Relaxed structures from a DFT study of randomly placed Ta atoms on Cu sites in Cu (Fm-3m); 12.0 per 100 lattice sites

They can include metastable forms, forms that only their symmetry keeps from distorting, and reference structures, such as a clean host or a free molecule. Many lattices were held, and may come from another functional. Learned potentials proposed many of the starting structures, and made any amorphous part.

A periodic cell (183 Cu and 25 Ta atoms), relaxed in PBEsol with the lattice free:
208
Lattice="3.6363 -9.154 9.1713 3.6535 -7.2956 -10.9847 12.7484 5.4816 -0.0195" pbc="T T T"
Cu 5.41 -7.29 -9.154
Cu 16.329 -3.669 -9.172
Cu 9.033 -3.638 -9.154
Cu 14.522 -1.821 -9.179
Cu 10.883 -5.557 -9.107
Ta 7.289 -5.526 -9.119
Cu 12.818 -3.748 -9.136
Cu 14.561 0.055 -7.41
Ta 5.465 -9.171 -7.338
Cu 9.099 -9.179 -7.33
Cu 7.38 -7.354 -7.282
Cu 3.54 -7.291 -7.35
Cu 10.93 -7.34 -7.307
Cu 16.308 -5.562 -7.328
Cu 9.146 -5.516 -7.265
Cu 12.802 -5.532 -7.27
Ta 10.954 -3.657 -7.326
Cu 14.588 -3.691 -7.341
Cu 7.331 -3.595 -7.252
Cu 12.878 -1.807 -7.294
Cu 5.436 -5.49 -7.232
Cu 7.356 -5.465 -5.559
Cu 5.425 -3.609 -5.554
Cu 9.132 -10.965 -5.511
Ta 5.484 -10.945 -5.486
Cu 10.926 -9.131 -5.539
Cu 9.16 -7.334 -5.515
Cu 12.716 -7.349 -5.516
Cu 16.331 -7.335 -5.493
Cu 3.538 -5.468 -5.537
Cu 10.956 -5.54 -5.491
Cu 14.536 -5.542 -5.481
Cu 12.848 -3.669 -5.506
Cu 9.136 -3.649 -5.453
Cu 7.258 -1.807 -5.467
Cu 11.009 -1.812 -5.533
Cu 14.598 -1.813 -5.493
Cu 12.799 -0.022 -5.546
Cu 7.428 -9.162 -5.408
Ta 5.456 -7.42 -5.449
Cu 16.24 -3.715 -5.445
Cu 7.306 -3.684 -3.774
Cu 11.024 -3.674 -3.761
Cu 5.342 -1.804 -3.756
Cu 9.234 -1.842 -3.778
Cu 7.377 -10.987 -3.662
Cu 10.929 -10.906 -3.697
Cu 9.213 -9.111 -3.677
Cu 12.676 -9.098 -3.68
Cu 16.353 -9.018 -3.672
Cu 7.428 -7.283 -3.66
Cu 10.929 -7.323 -3.668
Cu 14.491 -7.325 -3.708
Cu 18.223 -7.271 -3.667
Ta 5.425 -5.513 -3.736
Cu 9.171 -5.514 -3.725
Cu 12.7 -5.524 -3.707
Cu 14.493 -3.681 -3.654
Cu 3.584 -3.627 -3.687
Cu 12.781 -1.839 -3.717
Cu 11.094 0.042 -3.747
Cu 14.545 -0.01 -3.66
Cu 9.18 -12.745 -3.645
Cu 14.446 -10.886 -3.599
Cu 5.396 -9.189 -3.562
Cu 3.511 -7.374 -3.566
Cu 16.312 -5.541 -3.643
Cu 12.794 1.85 -3.647
Cu 16.403 -10.921 -2.007
Cu 7.303 -12.684 -1.868
Cu 10.976 -12.74 -1.857
Cu 9.198 -10.914 -1.862
Ta 18.299 -9.122 -1.85
Cu 14.565 -9.032 -1.891
Cu 11.06 -1.802 -1.88
Ta 7.262 -1.718 -1.934
Ta 9.204 0.054 -1.924
Cu 11.098 1.814 -1.86
Cu 9.051 -14.619 -1.844
Ta 14.533 -12.865 -1.827
Cu 5.431 -10.992 -1.817
Cu 12.679 -10.858 -1.828
Ta 7.321 -9.119 -1.838
Cu 10.9 -9.119 -1.799
Cu 12.68 -7.39 -1.808
Cu 5.439 -7.313 -1.825
Cu 9.197 -7.27 -1.787
Cu 16.401 -7.279 -1.804
Cu 7.333 -5.594 -1.782
Cu 3.534 -5.498 -1.803
Cu 11.004 -5.539 -1.828
Ta 14.454 -5.513 -1.794
Cu 1.841 -3.666 -1.806
Ta 5.491 -3.663 -1.761
Ta 9.147 -3.681 -1.845
Cu 12.653 -3.663 -1.827
Cu 16.349 -3.711 -1.841
Cu 3.579 -1.854 -1.797
Cu 14.449 -1.892 -1.834
Cu 5.286 -0.038 -1.821
Cu 12.803 -0.005 -1.837
Cu 12.864 3.65 -1.827
Ta 10.935 3.642 -0.059
Ta 9.136 -12.733 -0.026
Cu 7.27 -10.909 0.018
Cu 10.982 -10.905 0.031
Ta 14.658 -10.863 -0.045
Cu 5.451 -9.133 -0.005
Cu 9.142 -9.134 0.03
Cu 12.711 -9.068 0.047
Cu 16.472 -9.038 -0.022
Cu 14.555 -7.354 0.013
Ta 3.571 -7.342 0.01
Cu 18.278 -7.238 0.012
Cu 5.471 -5.533 0.048
Cu 16.389 -5.45 -0.003
Cu 14.468 -3.668 0.037
Cu 12.725 -1.836 0.038
Cu 3.604 -0.08 0.029
Cu 0.075 -0.025 0.009
Cu 14.501 -0.022 0.009
Cu 11.061 0.064 0.034
Cu 5.39 1.751 -0.049
Cu 12.827 1.835 0.013
Cu 7.313 -14.611 0.06
Cu 7.303 -7.307 0.052
Cu 10.907 -7.293 0.069
Cu 9.14 -5.514 0.072
Cu 12.687 -5.516 0.069
Cu 3.578 -3.691 0.065
Cu 7.307 -3.727 0.107
Cu 10.999 -3.711 0.082
Cu 1.828 -1.868 0.08
Cu 5.444 -1.813 0.078
Ta 9.195 -1.791 0.112
Cu 7.214 0.022 0.09
Cu 9.122 1.718 0.068
Cu 16.385 -7.245 1.742
Cu 7.28 -12.755 1.849
Cu 5.456 -10.896 1.801
Cu 7.298 -9.133 1.782
Cu 10.897 -9.146 1.831
Cu 5.457 -7.34 1.83
Cu 9.076 -7.325 1.839
Cu 12.793 -7.28 1.801
Cu 3.633 -5.485 1.838
Cu 7.255 -5.505 1.832
Cu 14.577 -5.467 1.776
Cu 5.454 -3.693 1.801
Cu 16.367 -3.667 1.848
Cu 3.677 -1.864 1.81
Cu 9.114 -10.927 1.863
Cu 12.723 -10.947 1.862
Cu 14.675 -9.101 1.851
Cu 10.92 -5.478 1.891
Cu 1.798 -3.742 1.858
Cu 9.114 -3.709 1.851
Cu 12.758 -3.654 1.883
Cu 7.244 -1.855 1.883
Cu 11.031 -1.804 1.914
Cu 14.519 -1.835 1.868
Cu 5.481 -0.069 1.885
Cu 9.106 0.042 1.936
Cu 12.761 -0.012 1.858
Cu 10.948 1.765 1.86
Cu 10.898 -7.302 3.529
Cu 7.262 -10.918 3.613
Cu 5.487 -9.136 3.606
Cu 9.068 -9.144 3.615
Ta 12.805 -9.091 3.628
Cu 3.676 -7.278 3.622
Cu 7.243 -7.339 3.587
Cu 14.697 -7.267 3.619
Ta 18.147 -7.255 3.627
Cu 5.503 -5.506 3.625
Cu 9.002 -5.466 3.585
Cu 12.816 -5.505 3.587
Cu 16.356 -5.427 3.626
Cu 3.737 -3.73 3.638
Cu 7.241 -3.645 3.623
Cu 10.91 -3.612 3.595
Cu 14.565 -3.62 3.648
Cu 9.083 -1.847 3.603
Cu 14.588 -0.022 3.638
Cu 12.764 -1.792 3.712
Cu 10.907 -0.068 3.697
Cu 10.888 -9.063 5.358
Cu 12.832 -7.24 5.393
Cu 9.039 -3.61 5.444
Cu 5.474 -10.975 5.537
Cu 7.18 -9.195 5.482
Cu 5.568 -7.27 5.481
Ta 9.008 -7.312 5.499
Cu 3.743 -5.52 5.464
Ta 10.863 -5.491 5.459
Cu 14.625 -5.517 5.514
Cu 7.257 -5.406 5.459
Ta 16.452 -3.609 5.476
Cu 10.837 -1.86 5.48
Cu 14.601 -1.733 5.502
Ta 12.721 -3.681 5.557
Cu 3.728 -7.218 7.297
Cu 12.759 -5.694 7.316
Cu 8.977 -5.434 7.332
Cu 14.648 -3.642 7.305
Cu 5.497 -9.139 7.386
Cu 10.844 -7.463 7.352
Cu 7.194 -7.317 7.401

A periodic cell (183 Cu and 25 Ta atoms), relaxed in PBEsol with the lattice free:
208
Lattice="3.6451 -7.3432 -10.973 -10.916 3.6599 -7.3012 7.2887 11.0081 -3.6536" pbc="T T T"
Cu -1.812 3.702 -20.17
Cu 0.027 5.467 -20.121
Cu -1.899 1.878 -18.392
Cu -5.362 -1.74 -18.3
Cu -3.562 0.009 -18.27
Cu -3.606 3.679 -18.323
Cu -0.032 3.706 -18.325
Cu -1.819 5.453 -18.285
Cu 1.806 5.49 -18.312
Cu 0.055 7.326 -18.266
Cu 5.426 5.508 -18.232
Ta -0.137 1.833 -16.487
Cu 3.721 1.818 -16.493
Cu 1.827 3.669 -16.515
Cu -0.008 5.481 -16.512
Cu -1.783 7.283 -16.513
Cu 0.004 9.158 -16.476
Cu -5.453 -3.678 -16.395
Cu -7.198 -1.763 -16.385
Cu -3.682 -1.828 -16.417
Cu -1.902 -0.09 -16.425
Cu -5.37 0.009 -16.438
Cu -3.546 1.813 -16.438
Cu -1.934 3.742 -16.449
Cu 5.48 3.671 -16.411
Cu -3.636 5.54 -16.445
Ta 3.594 5.49 -16.416
Cu 1.762 7.344 -16.431
Cu -0.033 7.239 -14.654
Cu -1.72 9.052 -14.656
Cu 1.734 9.162 -14.662
Cu -3.694 -3.669 -14.606
Cu -0.04 -3.724 -14.579
Cu -1.905 -1.895 -14.575
Cu 1.828 -1.895 -14.612
Cu -5.459 -1.829 -14.589
Cu -3.659 -0.054 -14.584
Cu -0.141 -0.094 -14.605
Cu -7.206 0.03 -14.643
Cu 3.787 -0.029 -14.634
Cu -5.36 1.785 -14.641
Ta 1.835 1.838 -14.607
Cu 5.492 1.811 -14.646
Cu 3.747 3.638 -14.594
Cu -3.65 3.675 -14.598
Cu 7.29 3.703 -14.648
Cu -5.366 5.534 -14.618
Cu 1.795 5.497 -14.61
Cu 5.527 5.526 -14.603
Cu -1.942 5.581 -14.615
Cu -3.63 7.4 -14.606
Cu 3.614 7.395 -14.631
Cu -1.957 1.795 -14.526
Ta -0.125 3.745 -14.522
Cu 5.545 3.622 -12.853
Cu 3.715 5.514 -12.922
Cu 5.438 7.437 -12.862
Cu -0.03 -5.456 -12.77
Cu -1.835 -3.693 -12.764
Cu 1.82 -3.711 -12.799
Cu -3.701 -1.89 -12.796
Ta 3.72 -1.9 -12.788
Cu -1.954 -0.057 -12.774
Cu 1.888 -0.082 -12.812
Cu -8.956 0.044 -12.84
Cu -5.489 -0.032 -12.808
Cu 5.531 -0.026 -12.773
Cu -0.123 1.692 -12.807
Cu -7.233 1.81 -12.795
Cu -3.722 1.797 -12.755
Cu 3.804 1.757 -12.787
Cu 7.283 1.81 -12.839
Cu -5.387 3.659 -12.765
Ta 9.121 3.727 -12.756
Cu 1.918 3.769 -12.803
Cu 7.299 5.547 -12.819
Cu -3.693 5.569 -12.807
Cu -1.827 7.32 -12.787
Ta 1.794 7.348 -12.763
Cu -5.402 7.406 -12.776
Cu -0.081 9.159 -12.805
Cu -1.783 10.981 -12.754
Ta 0.002 -1.848 -12.743
Cu -2.004 3.684 -12.734
Cu -0.068 5.568 -12.678
Cu -3.533 9.095 -12.746
Cu -0.067 3.637 -11.196
Ta 1.836 1.799 -11.063
Cu 1.81 -5.402 -10.989
Cu -1.889 -1.83 -10.969
Cu -3.725 -0.072 -11.008
Cu -7.326 -0.042 -10.977
Cu -0.073 -0.029 -10.958
Cu -5.508 1.767 -11.012
Cu -1.904 1.798 -11.023
Cu 5.531 1.812 -10.965
Cu -9.033 1.878 -10.958
Cu -7.175 3.646 -10.986
Cu 3.741 3.576 -11.027
Cu 7.265 3.604 -10.966
Cu -3.719 3.682 -10.965
Cu 2.021 5.428 -11.007
Cu -5.434 5.545 -10.989
Cu -1.965 5.536 -11.015
Ta 5.451 5.495 -10.967
Cu -0.112 7.433 -10.965
Cu 3.734 7.457 -11.04
Cu 1.778 9.262 -10.989
Cu 3.71 -3.719 -10.939
Cu 0.004 -3.641 -10.897
Cu 5.576 -1.857 -10.931
Cu 1.888 -1.845 -10.902
Cu 3.761 -0.04 -10.913
Cu 9.151 5.558 -10.924
Cu -3.632 7.363 -10.917
Ta 7.259 7.393 -10.929
Cu -5.399 9.139 -10.856
Cu -1.846 9.182 -10.904
Cu -3.537 10.984 -10.89
Cu -0.029 10.951 -10.914
Cu -1.732 12.776 -10.923
Ta -0.024 5.454 -9.271
Cu 3.752 -1.885 -9.178
Cu -3.695 -1.773 -9.185
Cu 0.004 -1.777 -9.171
Cu -5.567 -0.079 -9.198
Cu -1.851 -0.055 -9.151
Cu 5.603 -0.008 -9.171
Cu -7.268 1.77 -9.162
Ta -3.716 1.772 -9.153
Cu 3.711 1.831 -9.162
Cu -8.975 3.673 -9.173
Cu -5.471 3.678 -9.18
Cu -1.956 3.683 -9.22
Cu 7.35 5.356 -9.161
Cu -3.703 5.505 -9.177
Ta 1.901 7.365 -9.216
Cu 1.883 -3.659 -9.138
Cu 1.873 -0.046 -9.135
Ta 0.008 1.918 -9.15
Cu 5.463 3.602 -9.114
Cu 1.958 3.683 -9.148
Cu 3.652 5.425 -9.071
Cu -7.153 5.545 -9.133
Cu -5.444 7.344 -9.126
Cu -1.88 7.358 -9.091
Cu 5.315 7.374 -9.098
Cu -0.039 9.124 -9.101
Cu -3.633 9.216 -9.072
Cu 3.625 9.31 -9.132
Cu 1.733 10.935 -9.073
Cu -1.787 10.992 -9.076
Cu 0.011 12.797 -9.056
Cu 1.895 -1.825 -7.362
Cu 5.432 5.443 -7.367
Cu -1.964 5.481 -7.368
Cu -3.72 7.319 -7.37
Ta 7.394 7.266 -7.407
Cu -1.824 -1.743 -7.301
Cu -3.707 -0.064 -7.34
Cu 0.064 -0.03 -7.313
Ta 3.762 -0.01 -7.336
Cu -5.556 1.721 -7.298
Cu -1.872 1.779 -7.294
Cu 1.87 1.807 -7.262
Cu 3.679 3.602 -7.287
Ta -10.839 3.728 -7.331
Ta -7.248 3.669 -7.274
Cu -3.734 3.683 -7.305
Cu -5.444 5.526 -7.279
Cu 1.898 5.498 -7.259
Cu 0.053 7.258 -7.314
Cu 3.643 7.335 -7.258
Cu -1.795 9.173 -7.316
Cu 1.865 9.18 -7.262
Ta 5.463 9.247 -7.282
Cu 0.016 10.959 -7.29
Ta -0.049 3.695 -7.208
Cu 3.571 11.068 -7.204
Cu 0.087 -1.723 -5.465
Cu -1.772 0.022 -5.513
Cu 1.896 -0.01 -5.479
Ta -3.699 1.766 -5.5
Cu -0.016 1.762 -5.465
Cu 3.772 1.868 -5.495
Cu 1.917 3.664 -5.491
Cu 3.656 5.45 -5.482
Ta -1.843 7.233 -5.499
Cu 1.869 7.328 -5.504
Cu -5.513 3.66 -5.384
Cu -1.938 3.704 -5.413
Cu -3.756 5.449 -5.43
Cu 0.097 5.505 -5.391
Ta 5.527 7.266 -5.416
Cu 3.614 9.186 -5.405
Cu 7.406 9.17 -5.437
Cu 5.43 11.097 -5.426
Ta 1.934 1.877 -3.665
Cu 0 3.632 -3.746
Cu 3.756 3.717 -3.657
Cu 1.905 5.451 -3.686
Cu 5.472 9.202 -3.677
Cu 0.074 0.036 -3.564
Cu -1.809 1.788 -3.633
Cu 3.596 7.306 -3.631
Cu 0.035 1.935 -1.854
Cu 3.635 5.518 -1.863
Cu 1.94 3.69 -1.808

A periodic cell (183 Cu and 25 Ta atoms), relaxed in PBEsol with the lattice free:
208
Lattice="-0.0081 7.3177 10.9327 0.0099 -10.9412 7.2649 14.6511 -0.0142 -0.0014" pbc="T T T"
Cu 3.765 -1.811 1.794
Ta 10.901 -1.731 1.786
Cu 14.598 -1.653 1.764
Cu 1.84 0.016 1.808
Cu 5.514 0.039 1.825
Cu 12.783 0.07 1.819
Cu 9.147 0.153 1.82
Ta 7.384 -1.77 1.852
Ta 0.054 -3.54 3.498
Cu 1.951 -1.758 3.538
Cu 3.669 -3.607 3.592
Cu 12.765 -1.738 3.627
Cu 0.004 0.002 3.638
Cu 3.718 -0.004 3.619
Cu 9.171 -5.554 3.734
Cu 5.509 -5.429 3.672
Cu 11.009 -3.6 3.687
Cu 5.472 -1.781 3.681
Cu 7.338 0.112 3.679
Cu 10.961 0.096 3.717
Cu 1.824 1.75 3.694
Cu 5.518 1.773 3.695
Cu 9.158 1.838 3.699
Cu 12.795 1.81 3.653
Cu 7.302 -3.655 3.754
Cu 9.17 -1.713 3.756
Cu 1.857 -7.395 5.389
Cu 9.159 -7.386 5.432
Cu 12.75 -7.379 5.404
Cu 7.331 -5.563 5.42
Cu 3.629 -5.445 5.417
Ta 0.153 -5.342 5.415
Cu 5.403 -3.62 5.395
Cu 9.196 -3.647 5.386
Cu 7.311 -1.751 5.395
Cu 1.875 -0.027 5.409
Cu 12.796 0.044 5.437
Cu 3.718 1.746 5.439
Cu 14.604 1.762 5.443
Cu 1.773 3.591 5.413
Cu 5.548 -7.353 5.473
Cu 10.959 -5.515 5.498
Cu 12.728 -3.621 5.544
Cu 2.012 -3.506 5.505
Ta 0.01 -1.839 5.509
Cu 11.004 -1.783 5.456
Cu 3.698 -1.719 5.48
Cu 5.538 0.016 5.474
Cu 9.135 0.069 5.494
Cu 7.336 1.827 5.547
Cu 10.978 1.911 5.506
Cu 5.568 3.613 5.48
Cu 9.138 3.616 5.516
Cu 12.818 3.634 5.454
Cu 3.635 -7.329 7.119
Cu 5.423 -5.508 7.149
Cu 7.327 -10.878 7.217
Cu 14.631 -10.895 7.237
Cu 1.869 -9.186 7.235
Cu 5.498 -9.197 7.194
Cu 12.759 -9.203 7.237
Cu 9.162 -9.141 7.215
Cu 7.356 -7.378 7.212
Cu 11.007 -7.386 7.249
Ta 14.581 -7.353 7.249
Cu 9.169 -5.558 7.178
Cu 12.745 -5.468 7.242
Ta 7.291 -3.674 7.177
Cu 10.896 -3.633 7.239
Cu 5.524 -1.77 7.247
Cu 9.136 -1.806 7.222
Cu 0.01 3.699 7.244
Cu 1.959 -5.404 7.31
Cu 3.743 -3.57 7.256
Cu 1.889 -1.635 7.342
Cu 3.778 0.042 7.31
Cu 7.342 -0.012 7.269
Ta 11.008 0.049 7.294
Cu 14.498 -0.011 7.343
Cu 5.539 1.801 7.294
Cu 9.127 1.88 7.324
Cu 12.833 1.926 7.277
Ta 3.658 3.649 7.273
Cu 7.301 3.653 7.309
Cu 10.959 3.658 7.331
Cu 0.035 -3.635 7.386
Cu 12.776 -1.865 7.364
Ta 1.799 1.704 7.359
Cu 1.87 -3.615 9.046
Cu 3.67 -9.254 9.092
Cu 14.645 -9.183 9.124
Cu 7.309 -9.116 9.061
Cu 11.008 -9.142 9.076
Ta 5.383 -7.359 9.066
Cu 9.179 -7.442 9.083
Ta 1.941 -7.307 9.129
Cu 12.791 -7.347 9.132
Ta 7.363 -5.585 9.137
Ta 10.912 -5.519 9.104
Cu 14.583 -5.467 9.094
Cu 3.77 -5.345 9.069
Cu 12.798 -3.7 9.061
Cu 5.542 -3.638 9.121
Cu 9.117 -3.625 9.106
Cu 10.912 -1.881 9.059
Cu 0.046 -1.801 9.088
Cu 7.29 -1.812 9.075
Cu 9.086 0.006 9.057
Cu 5.596 0.062 9.126
Cu 7.332 1.856 9.075
Cu 10.977 1.89 9.122
Cu 5.557 3.657 9.1
Cu 9.124 3.663 9.126
Cu 12.737 3.728 9.142
Cu 14.585 5.423 9.1
Cu 3.731 5.51 9.1
Cu 7.312 5.487 9.103
Cu 10.941 5.491 9.137
Ta 3.75 -1.772 9.162
Cu 12.784 0.026 9.152
Cu 3.754 1.804 9.188
Ta 14.583 1.948 9.228
Cu 1.841 3.814 9.182
Cu 1.858 -0.007 9.348
Cu 9.108 1.785 10.838
Cu 9.098 5.549 10.816
Cu 10.988 -7.367 10.924
Cu 14.608 -7.338 10.914
Cu 12.815 -5.49 10.932
Cu 14.623 -3.665 10.881
Cu 1.815 -1.966 10.929
Ta 12.747 -1.881 10.883
Ta 9.101 -1.806 10.95
Cu 14.568 -0.056 10.921
Cu 10.932 0.042 10.881
Cu 7.311 0.07 10.923
Cu 5.547 1.884 10.936
Cu 1.929 1.966 10.89
Cu 7.295 3.641 10.885
Cu 3.774 3.734 10.875
Cu 10.95 3.653 10.876
Cu 5.531 5.517 10.893
Cu 12.793 5.574 10.889
Cu 3.699 7.267 10.943
Cu 7.348 -7.401 10.984
Cu 5.465 -5.496 10.994
Cu 9.156 -5.54 11.042
Ta 1.878 -5.42 10.954
Cu 7.284 -3.674 10.951
Cu 10.931 -3.722 10.995
Cu 3.783 -3.635 10.96
Cu 5.626 -1.802 10.969
Cu 3.818 0.036 11.002
Cu 12.714 1.852 11.013
Cu 14.618 3.81 11.047
Cu 1.838 5.526 11.013
Cu 3.718 -7.345 11.098
Ta 1.836 0.013 12.631
Cu 14.64 1.855 12.611
Cu 1.964 3.691 12.642
Cu 11.001 -5.584 12.73
Cu 7.318 -5.525 12.742
Cu 14.597 -5.473 12.729
Cu 12.811 -3.723 12.73
Cu 3.746 -1.885 12.673
Cu 14.619 -1.908 12.744
Cu 5.573 0.002 12.735
Cu 12.835 -0.03 12.716
Cu 10.917 1.737 12.704
Cu 3.768 1.915 12.704
Cu 12.697 3.725 12.671
Cu 3.73 -5.402 12.787
Cu 5.576 -3.658 12.766
Cu 9.064 -3.714 12.757
Cu 1.84 -3.598 12.816
Cu 7.313 -1.815 12.799
Cu 10.945 -1.775 12.753
Cu 9.067 0.079 12.772
Cu 7.25 1.831 12.798
Ta 9.136 3.588 12.774
Cu 5.527 3.689 12.775
Cu 1.808 -5.476 14.463
Ta 10.953 -3.685 14.522
Cu 14.579 -3.712 14.526
Cu 3.74 -3.641 14.529
Cu 1.826 -1.853 14.54
Cu 9.096 -1.805 14.533
Cu 12.808 -1.805 14.502
Cu 10.912 -0.058 14.544
Cu 0.027 0.005 14.527
Ta 3.749 -0.042 14.522
Ta 12.726 1.826 14.545
Cu 1.93 1.87 14.458
Cu 5.568 -5.453 14.552
Cu 9.128 -5.548 14.567
Cu 12.795 -5.537 14.57
Cu 7.365 -3.687 14.559
Cu 5.566 -1.893 14.567
Cu 7.282 0.017 14.564
Ta 1.823 -3.707 16.341
Cu 5.54 -3.667 16.34
Cu 9.097 -3.618 16.342
Cu 12.828 -3.635 16.336
Cu 14.602 -1.857 16.291
Cu 7.323 -1.817 16.325
Cu 10.964 -1.812 16.325
Cu 3.71 -1.9 16.375
Cu 10.939 -3.571 18.09
